Computed values

When a bilayer of α-In2Se3-type In2S3 (fourfold side down) on α-In2Se3-type In2S3 (fourfold side up) sliding from AcBbA BcCaB to AcBbA CaAbC stacking (at +2% biaxial strain, sites lettered from the bottom, anions in capitals) is calculated with optB86b-vdW (remark: not checked against measurements; a layer's own planes slip at some shifts, so it may keep its form only by symmetry), the cell parameter a (kept at the isolated-layer value, including the applied strain) is 3.960 angstrom, the change in the electrostatic potential rise from the vacuum below to the vacuum above is -57.4 mV, the reversible 2D polarisation P⊥ (half the absolute change in perpendicular dipole moment per unit area) is 0.254 pC/m and the peak interlayer shear stress τ_max is 389 MPa.

When the ZrSSe/SnSe2 heterobilayer (ZrSSe on top, ordered S-Zr-Se from the bottom) under interlayer sliding from AbC AbC to AbC BcA stacking (atomic planes listed from the bottom, A/B/C for anions, layers strained to share one in-plane unit cell) is calculated with optB86b-vdW (remark: not checked against measurements), the lattice parameter a is 3.766 angstrom, the change in the electrostatic potential rise from the vacuum below to the vacuum above is 23.6 mV and the reversible 2D polarisation P⊥ (half the absolute change in perpendicular dipole moment per unit area) is 0.104 pC/m.

When single-layer AlGaSeTe2 with the α-In2Se3 structure, layer sequence Te–Al–Se–Ga–Te from the bottom (relaxed from a polar start, tetrahedral metal below and octahedral metal above) is calculated with DFT-LDA (remark: not checked against measurements; the polar form is unstable; another form is lower than the polar one), the lattice parameter a is 3.983 angstrom, the out-of-plane distance Δz between the two surface atomic planes is 6.50 angstrom, the middle-anion height above the mean metal plane is 0.389 angstrom, the out-of-plane 2D polarisation (positive upwards) is -8.18 pC/m and the electrostatic potential jump across the slab, top minus bottom vacuum is -0.924 V.

We ran r²SCAN+rVV10 on MgCl2 on ZrS2 (antiparallel heterobilayer, AbC AcB → AbC BaC sliding) (atomic planes listed from the bottom, A/B/C for anions, layers strained to share one in-plane unit cell) (remark: not checked against measurements) and found that its lattice parameter a is 3.654 angstrom, its biaxial strain in the ZrS2 layer is -0.63 %, its biaxial strain in the MgCl2 layer is 1.13 %, its change in the electrostatic potential rise from the vacuum below to the vacuum above is -6.5 mV, its reversible 2D polarisation P⊥ (half the absolute change in perpendicular dipole moment per unit area) is 0.029 pC/m and its interlayer binding energy per unit area for the AbC AcB stacking is 13.18 meV/Å².

We ran r²SCAN+rVV10 on monolayer Ga2O3 in the α-In2Se3 structure (relaxed from a polar start, tetrahedral metal below and octahedral metal above) and found that its lattice parameter a is 3.038 angstrom.

When an antiparallel bilayer of CdI2-type PbCl2 sliding from AbC AcB to AbC BaC stacking (sites lettered from the bottom, anions in capitals) is calculated with r²SCAN+rVV10, the lattice parameter fixed to that of the isolated monolayer is 4.302 angstrom.

When a 6-layer stack of WSe2 in AbA BcB AbA BcB CaC AbA stacking (sites lettered from the bottom, anions in capitals) is calculated with DFT-LDA (remark: not checked against measurements), the lattice parameter fixed to that of the isolated monolayer is 3.252 angstrom, the change in electrostatic potential from the bottom vacuum to the top vacuum is -199.3 mV and the out-of-plane 2D polarisation (positive upwards) is -1.765 pC/m.